{"formula": "Pb5Se4Te", "sg": "Immm", "xc": "GGA-PBEsol", "Debye temperature from elastic wave velocities [K]": 199.1}
{"formula": "TiIr2Cu", "sg": "I4/mmm", "xc": "GGA-PBEsol", "Debye temperature from elastic wave velocities [K]": 367.0}